Calculated properties

Compound & Space group & Case & Theory & Median mean free path of heat carriers [nm] & Median v$_g$ of heat-carrying phonons [km/s] & τ$_{median}$ of heat-conducting phonons [ps] \\
\hline
Sr5Bi3F & I4/mcm & at 300 K & r2SCAN+rVV10 & 11 & 1.6 & 7.0 \\